Simulation summary

r²SCAN predicts that O-site vacancy in amorphous quaternary In–Ga–Zn–O, In:Ga:Zn = 4:2:3 (168-atom sample no. 5) (remark: a learned potential made the glass; not checked against measurements) has a long-range migration barrier from the lowest-energy site, charge state +2 of 1.45 eV.

ωB97M-V//r²SCAN+rVV10 gives the reaction [C2H3O2]* + Hf(NMe2)4 → NMe2* + [C2H3O2]Hf(NMe2)3 (Hf(NMe2)4 = tetrakis(dimethylamido)hafnium) at a full inhibitor layer of acetic acid (bound by AcOH + NH2* → C2H3O2* + NH3; 4.3 per nm²) on non-crystalline Si$_{3}$N$_{4}$ with 4.3 surface NH$_{2}$ and 4.3 surface NH per square nanometer (1.16 nm² cell) (remark: not checked against measurements; an unconfirmed saddle; its edge-sharing tetrahedra may be unusually reactive; one patch of a glass that a learned potential made; the slab has a lower form) an E$_{TS}$ relative to the separated reactants of 0.61 eV and an activation barrier from the adsorbed state of 1.59 eV.

optB88-vdW//r²SCAN+rVV10 gives the reaction Ru(tmm)(CO)3 → Ru(tmm)(CO)2* + CO* (Ru(tmm)(CO)3 = tricarbonyl(trimethylenemethane)ruthenium) at a full inhibitor layer of benzotriazole (bound by benzotriazole → C6H4N3* + ½ H2; 4.7 per nm²), less one molecule per cell, on Cu(111) (clean surface) (1.48 nm² cell) (remark: not checked against measurements; the inhibitors move aside, over an unknown barrier) an E$_{TS}$ relative to the separated reactants of 1.78 eV, an activation barrier from the adsorbed state of 2.52 eV, a ΔE‡ shift of the TS level by the inhibitor (inhibited − uninhibited, best site on each) of 1.82 eV and a reaction energy to the adsorbed products, relative to the separated reactants of 1.74 eV.

ωB97M-V//ωB97X-D3(BJ) predicts that gaseous SiH2(SiMe3) (name: dihydrido(trimethylsilyl)silicon) has a proportion of Si 3p character in the extra electron's orbital in the optimised anion structure of 75 %, a proportion of Si 3s character in the extra electron's orbital in the optimised anion structure of 16 % and a r$_{rms}$ of the extra electron's orbital in the relaxed anion of 1.9 angstrom.

transition-state theory on r²SCAN+rVV10 (no better than guessing on published processes) predicts that the initial uptake of tetrakis(dimethylamido)titanium with no inhibitor on clean Cu(111) compared with amorphous SiO$_{2}$ with an OH density of 4.1 nm⁻² (precursor at 10 Pa) (remark: this method missed its lab check on sticking probabilities; first steps on ideal surfaces, not a film's selectivity; one patch of a glass that a learned potential made; the slab has a lower form; this approach missed its lab check on selectivity; uptake on Cu(111) may be too high; uptake on SiO2 may be too high) has a log10 of the ratio of the uptake rate on Cu(111) to that on SiO$_{2}$ at 150 °C of -0.6, a log10 of the ratio of the uptake rate on Cu(111) to that on SiO$_{2}$ at 250 °C of -2.0 and a log10 of the ratio of the uptake rate on Cu(111) to that on SiO$_{2}$ at 350 °C of -2.3.

GGA-PBEsol predicts that layered hexagonal Al$_{0.67}$Sc$_{0.33}$N alloyed with B (8.33% of the cation sublattice), flat layers imposed (stress-free, one quasi-random Al28Sc16B4N48 cell) (remark: not checked against measurements) has a lattice parameter a of 3.368 angstrom and a unit-cell parameter c of 4.387 angstrom.

r²SCAN+rVV10 predicts that the reaction HCOOH → CHO2* + H* (by C-H scission) on bare Mo(110) (1.12 nm² cell) (remark: this method missed its lab check on barriers) has an activation barrier from the adsorbed state of 0.40 eV and an E$_{TS}$ relative to the separated reactants of -1.53 eV.

r²SCAN+rVV10//rev-vdW-DF2 predicts that breakdown of CNCNC already adsorbed on nickel (111) into CNC* and CN* (remark: not checked against measurements) has a ΔE$_{rxn}$ (species adsorbed separately) of -0.28 eV.

rev-vdW-DF2 gives adsorbed cyclo[CH$_{2}$CH$_{2}$CH$_{2}$CHCH] on the Ni-terminated δ-Ni$_{2}$Si(100) surface (axes b < a < c) (remark: this method missed its lab check) a surface binding energy of the adsorbate, E$_{b}$ (negative if bound) of -1.57 eV and a formation energy (reference species: CH$_{4}$(g), H$_{2}$(g)) of 3.24 eV.

harmonic transition-state theory on optB88-vdW//rev-vdW-DF2 predicts that the elementary step HI* → H* + I* over the silicon-terminated (10$\bar{1}$1) facet of hexagonal MoSi$_{2}$ (remark: the same calculation in rev-vdW-DF2 missed its lab check on barriers; the surface itself rearranges) has a log10 of the backward rate constant in site⁻¹ s⁻¹ at 300 °C and unit coverages of -1.3.

scalar-relativistic MP2 predicts that the scandium–hafnium neutral-atom pair in isolation (lowest electronic state found, head-on collision, by centre-of-mass energy) (remark: not checked against measurements; lacks spin-orbit coupling, which matters here; less sure, as one determinant describes the pair poorly) has a closest-approach distance at 1 eV of 1.858 angstrom.

r²SCAN-D4/SMD//B3LYP-D4 gives Si–N bond rupture upon HF attack on the silicon nitride model compound Si(NHSiH$_{3}$)(NH$_{2}$)$_{2}$-NH$_{2}$ in aqueous media (3 further explicit waters, etchant at 1 mol/L, associative path) (remark: this method missed its lab check; the change with temperature is unreliable; ωB97M-V's Si-N barriers are far below those from measured etch rates) a log10 of the Eyring rate constant per bond (s⁻¹) at 80 °C and 1 M etchant of 10.2.

r²SCAN gives incorporated water (one molecule, as H2O or two hydroxyls) in amorphous In-Ga-Zn-O with [In]:[Ga]:[Zn] = 1:3:6 (at a site beside a void where it rests at charge 0 as two hydroxyls, with O bonded to Zn at 1.96 Å, Zn at 2.01 Å, Zn at 2.08 Å, and O bonded to Zn at 1.96 Å, Zn at 1.97 Å) (remark: a learned potential made the glass; not checked against measurements, and a related check on crystals missed; one site in one model) an energy of the dissociated state (two OH groups) relative to the molecular state of -0.56 eV.

scalar-relativistic ωB97M-V predicts that the xenon–lead neutral-atom pair in isolation (lowest electronic state found, classical scattering by the repulsive part of the potential, by centre-of-mass energy) (remark: not checked against measurements) has a momentum-transfer cross section at 100 eV of 6.49 Å², a momentum-transfer cross section at 300 eV of 4.14 Å², a momentum-transfer cross section at 1000 eV of 2.39 Å² and a momentum-transfer cross section at 3000 eV of 1.32 Å².

GGA-PBEsol predicts that a 2-atom Ni cluster on bare monoclinic HfO2(-111) (lowest form found, unreacted with the surface) (remark: the same calculation in r2SCAN+rVV10 missed its lab check; rests on an intact structure that is metastable against reacting with the surface) has an energy released per atom when isolated adatoms aggregate into the cluster (positive if exothermic) of 0.87 eV and a reaction energy for cluster(N) → cluster(N−1) + isolated adatom, all adsorbed of 1.74 eV.

r²SCAN+rVV10 gives AlMe2Cl adsorbed on bare rutile SnO2(110) (coverage 0.78 per nm², intact) (remark: at best metastable, as a reacted form is lower in r2SCAN+rVV10) an adsorbate net charge from Bader analysis of 0.22 e and a vacuum energy level shift on adsorption of -0.01 eV.

HSE06 on r²SCAN geometries gives an O atom (bonded to 1 In, 1 Ga and 1 Zn at 1.87 to 2.14 Å) in melt-quenched amorphous InGaZnO$_{4}$ (quench rate 270 K/ps) (defect-free, quenched sample 7) (remark: such values missed their lab check; a learned potential made the glass) a NQCC C_Q for ¹⁷O of 3.48 MHz.

LAK on r²SCAN geometries predicts that an H atom (neighbours Zn at 1.65 Å (which has 3 O), In at 1.90 Å (4 O); nearest O at 2.49 and 2.53 Å) at interstitial H (charge -1; as H on metal; nearest metals Zn at 1.6 Å, In at 1.9 Å, In at 2.9 Å, Zn at 3.1 Å and In at 3.5 Å) in amorphous In-Zn-O with In:Zn = 5:1 (remark: such values missed their lab check, which had only other elements; a learned potential made the glass; usually not the lowest form at this charge) has a nuclear quadrupole coupling constant C_Q of ²H of 0.052 MHz and an asymmetry parameter of the nuclear quadrupole interaction of 0.71.

scalar-relativistic PBE0 gives the hydrogen–niobium neutral-atom pair in isolation (lowest electronic state found, relative to the separate atoms) (remark: not checked against measurements) an interatomic potential at 0.6 Å of 63.76 eV, an interatomic potential at 0.7 Å of 37.38 eV, an interatomic potential at 0.8 Å of 22.24 eV, an interatomic potential at 0.9 Å of 13.12 eV, an interatomic potential at 1 Å of 7.382 eV and an interatomic potential at 1.1 Å of 3.653 eV.

PW6B95-D3(BJ)//ωB97X-D3(BJ) predicts that the gas-phase protolysis MoO2Br2 + HN(CH3)2 → MoO2(N(CH3)2)Br + HBr (remark: the same calculation in ωB97M-V missed its lab check on transition metals' reaction enthalpies) has an enthalpy change of the reaction at 298 K of 15.6 kJ mol⁻¹.

r²SCAN+rVV10 predicts that the etch step *Ti + *OH + HCl(g) → *Ti-Cl + H2O(g) (HCl turning OH into H2O) on TiN(111), with a full layer of O in the places of the next N, and H on one O in three (0.93 nm² cell) (remark: not checked against measurements; a surface atom is also pulled from its site) has an overall reaction energy, separated reactants to separated products of 2.18 eV and an energy change from the separated reactants to the products as adsorbed, desorption not included of 1.27 eV.

r²SCAN predicts that P-4m2 Si$_{3}$Ge with 2.5×10²⁰ Bi atoms/cm³ occupying 2.08% of the Ge positions (ordered alloy, periodic array of neutral dopants, at the undoped r2SCAN lattice, no spin-orbit coupling) (remark: not checked against measurements) has an energy of the conduction valley at 0.33 of the way from Γ to Z relative to the band edge (undoped host) of 0.189 eV and a change on doping in the energy of the conduction valley at 0.33 of the way from Γ to Z relative to the band edge of 0.051 eV.

transition-state theory on optB88-vdW//r²SCAN+rVV10 predicts that the reaction Ru(tmm)(CO)3 → Ru(tmm)(CO)2* + CO (Ru(tmm)(CO)3 = tricarbonyl(trimethylenemethane)ruthenium) at a full inhibitor layer of bis(dimethylamino)dimethylsilane (bound by SiMe2(NMe2)2 + H* → SiC4H12N* + C2H7N; 2.0 per nm²) on non-crystalline TiO$_{2}$ with 4.1 surface OH groups per square nanometer (1.46 nm² cell, gas at 10 Pa) (remark: not checked against measurements; one patch of a glass that a learned potential made; with estimated vibrations) has a common logarithm of the net per-site reaction rate in s⁻¹ at 150 °C, competition from other reactions ignored of -14.4, a common logarithm of the net per-site reaction rate in s⁻¹ at 250 °C, competition from other reactions ignored of -11.8 and a common logarithm of the net per-site reaction rate in s⁻¹ at 350 °C, competition from other reactions ignored of -10.0.

r²SCAN+rVV10 with PBEsol's Born charges and ε∞ predicts that perovskite SrTiO3 with 1 Ba for Sr in 4 formula units ((001) film at -2% biaxial strain, space group Cmm2, pseudocubic axes a ≤ b, single domain at 0 K and fixed strain) (remark: this method missed its lab check; a very soft mode makes the permittivity uncertain normal to the film; for one orientation of the dopants; the cell is polar, so this may be a frozen ferroelectric's response; its symmetry isn't settled; omits the quantum motion that keeps real SrTiO3 non-polar) has a lower bound on the lowest principal static permittivity of 37.0, a second-largest eigenvalue of the total (electronic + ionic) dielectric tensor of 96.5 and a largest principal zero-frequency dielectric constant of 101.

r²SCAN+rVV10 predicts that the reaction [C2H3O2]* + WCl5 → Cl* + [C2H3O2]WCl4* at a full inhibitor layer of acetic acid (bound by AcOH → C2H3O2* + ½ H2; 7.4 per nm²) on W(110) (clean surface) (1.48 nm² cell) (remark: not checked against measurements; from a constrained structure, not a true saddle) has an E$_{TS}$ relative to the separated reactants of 2.67 eV.

TASK predicts that an O vacancy with added 2 H near the interface of amorphous HfO2 on amorphous InGa3Zn2O8 (2.0 Å into the amorphous HfO2 from interface 1) (remark: one site in one model; one charge is only metastable; the passivant doesn't stay bonded at the defect; includes a wider rearrangement of the stack; the same calculation in HSE06 missed its lab check) has a (+4/+2) charge transition level above the a-InGa$_{3}$Zn$_{2}$O$_{8}$ VBM of 2.85 eV.

r²SCAN gives interstitial H near the interface of ZrO$_{2}$/SiO$_{2}$ on Si(001) (6.5 Å into the Si from interface 1, the upper (001) face of Si against SiO2, bonded to 2 Si at charge +1, bonded to 1 Si at charge -1) (remark: one site in one model; its depth differs with its charge; the same calculation in HSE06 missed its lab check) an effective U for charge state 0 of -0.08 eV.

GGA-PBEsol predicts that zinc- and zirconium-codoped wurtzite AlN, with 8.33% and 8.33% of cation sites occupied, respectively ((0001) film at +2% biaxial strain, one quasi-random Al40Zn4Zr4N48 cell) (remark: not checked against measurements) has a lattice parameter a of 3.235 angstrom and a unit-cell parameter c of 4.932 angstrom.

r²SCAN+rVV10 predicts that the reaction O-SiMe3* + SiH2Cl2 → O-SiH2Cl* + SiMe3Cl (inhibitor's displacement; following O-H* + SiMe3(NMe2) → O-SiMe3* + HNMe2; the grafted Si is bonded to one O of the surface) on alpha-cristobalite SiO$_{2}$ (101) surface, single silanol coverage 4.9 /nm² (1.63 nm² cell) (remark: not checked against measurements) has an adsorption energy before reaction (negative if bound) of -0.43 eV and a reaction energy at the most stable site found, from separated reactants to separated products of -0.01 eV.

GGA-PBEsol predicts that interstitial C at the coincidence interface of RuAl(110) with N-terminated TiN(111) (one solute atom per 1.64 nm², matched at 13:21 surface cells, rotated by 11.3°, TiN strained by 1.7% and -1.2%) (remark: not checked against measurements; an idealized interface, with no sites tried inside the TiN) has an interstitial segregation energy from bulk RuAl at the lowest-energy segregation site (negative if exothermic) of -0.33 eV.

optB88-vdW//rev-vdW-DF2 predicts that the reaction Zn(iPr-amd)(C2H5)* → Zn(C2H5)* + iPr-amd* on Co(0001) (iPr-amd: N,N'-diisopropylacetamidinate) (remark: this method puts whole depositions too far uphill) has a ΔE$_{rxn}$ (species adsorbed separately) of -0.32 eV.

r²SCAN predicts that a substrate-free layer, 0.61 nm thick, parallel to the (110) plane of Al1 Ni1 in Pm$\bar{3}$m, No. 221 (3 atomic layers) (remark: not checked against measurements) has an energy per atom relative to the bulk crystal at 0 K of 0.430 eV/atom and a surface excess energy based on nominal area at 0 K of 1.79 J m-2.